Calculated properties

With HSE06, we obtain for monoclinic Ba₂BiSbO₆ a calculated band gap Eg of 2.81 eV.